With WC, we obtain for orthorhombic PdSn4 intermetallic [Ccce, #68] (+3% strain along [100], no Poisson relaxation) (remark: doubtful) an electronic density of states near the Fermi level (within about 0.2 eV) of 0.430 states/eV per atom.

Calculations on rhombohedral beryllium cadmium mercury sulfide Be3CdHg3S7 [R3m, #160] (+0.5% uniaxial strain parallel to [0001]) with r2SCAN yield a mean transverse strain ε_trans of -0.190 %.

Calculations on Hf2Zr2Pt3Au [Fmm2] with PBEsol yield an electronic density of states near the Fermi level (within about 0.4 eV) of 0.837 states/eV per atom.

Calculations on dhcp Co [P63/mmc] (no spin) with PBEsol yield an electronic density of states near the Fermi level (within about 0.4 eV) of 2.303 states/eV per atom and an energy relative to the ferromagnetically initialized state of 152.5 meV per Co atom.

With MACE-MPA-0 (machine-learned potential), we obtain for tetragonal TiRuCu intermetallic [I4mm, #107] a lowest optical-branch frequency at the BZ center (negative for an imaginary mode) of 138.0 1/cm.

Calculations on Fe2P-type Pt2Ge [P-62m] with r2SCAN yield a bulk modulus B of 191 GPa.

Calculations on rhombohedral ordered Sn0.1875Ge0.75Si0.0625 [R3m, #160] (-1.6% biaxial strain parallel to (0001)) with HSE06 yield a computed E_gap of 0.00 eV.

Calculations on AgBC4N4 [P-43m] (-0.8% biaxial strain in the (001) plane) with PET-OMat-S (machine-learned potential) yield a strain energy per atom of 0.151 meV/atom and an average in-plane stress (tensile positive) of -0.138 GPa.

With r2SCAN, we obtain for monoclinic Ti4N3SO [Cm, #8] (+1.6% biaxial strain in (001), no Poisson relaxation) an electronic density of states near the Fermi level (within about 0.2 eV) of 0.416 states/eV per atom, a strain energy per atom of 7.181 meV/atom and an average in-plane stress (tensile positive) of 6.199 GPa.

With PET-OMat-S (machine-learned potential), we obtain for monoclinic Ni5Pt3Ge3Si5 [Cm, #8] (P = 9 GPa) a mean atomic volume of 13.3 Å³ per atom.

Calculations on triclinic C10H2CuF12O4 [P-1, #2] (P = 2 GPa) with r2SCAN+D3(BJ) yield a net magnetization of 0.03 Bohr magnetons per atom.

With LDA, we obtain for tetragonal lead tantalum oxide Pb2TaO4 [I4/mmm, #139] (using the Ba2TaO4 cell parameters) an electronic density of states near the Fermi level (within about 0.2 eV) of 0.409 states/eV per atom.

Calculations on monoclinic rubidium gold copper selenide Rb2AuCuSe2 [C2/m, #12] with PET-OMAD-S+D3(BJ) (machine-learned potential) yield a mean atomic volume of 30.6 Å³ per atom.

Calculations on rhombohedral rubidium indium titanium chloride RbIn2TiCl6 [R3, #146] (+0.75% biaxial strain parallel to (0001)) with PBEsol yield a mean atomic volume of 30.4 Å³ per atom.

Calculations on cubic potassium hexabromotellurate (-3% strain along [001], no Poisson relaxation) with HSE06 yield an electron effective mass m* of 0.38 m₀.

Calculations on orthorhombic ZnHgSeTe [Pmn2_1, #31] (-1% uniaxial strain parallel to [100]) with PBEsol yield a computed E_gap of 0.00 eV.

Calculations on Sr2IrO4 [P4/mmm] (-1% biaxial strain in the (100) plane) with HLE16 yield a net magnetization of 0.00 Bohr magnetons per atom. In the lab, unstrained Sr2IrO4 (K2NiF4 type) shows a saturation moment per atom of 0.02 μB (in a saturating field, weak ferromagnetism of canted antiferromagnet, isothermal magnetisation).

With PBEsol, we obtain for Ti3Co13 [P-6m2] (at 16 GPa) an electronic density of states near the Fermi level (within about 0.4 eV) of 1.200 states/eV per atom, an electron spin polarization in an energy window around EF of -21.45 % and a maximum local spin moment of 1.344 Bohr magnetons.

Calculations on Ti2Mo2C3N [R-3m] with HSE06 yield a lowest optical-branch frequency at the BZ center (negative for an imaginary mode) of 98.20 1/cm.

With mBEEF, we obtain for bcc Sn [Im-3m] an electronic density of states near the Fermi level (within about 0.2 eV) of 0.541 states/eV per atom and a Fermi velocity averaged over the Fermi surface of 15.86 10⁵ m/s.

With PET-OMAD-S (machine-learned potential), we obtain for zinc-blende CdSe [F-43m] (+0.8% biaxial strain in the (110) plane) a strain energy per atom of 0.887 meV/atom and an average in-plane stress (tensile positive) of 0.617 GPa.

Calculations on BaBiPS4 [C2/m] with TM (remark: doubtful: it includes the strain energy of another functional's geometry) yield an E_form of -0.88 eV per atom.

Calculations on tetragonal yttrium palladium zinc silicide Y2Pd3ZnSi4 [P-4m2, #115] (+1% biaxial strain parallel to (001)) with r2SCAN+D3(BJ) yield a mean atomic volume of 16.9 Å³ per atom.

With r2SCAN, we obtain for tetragonal CaSc2Pt3 intermetallic [P4/mmm, #123] (-3% uniaxial strain parallel to [001]) a mean transverse strain ε_trans of 0.933 %.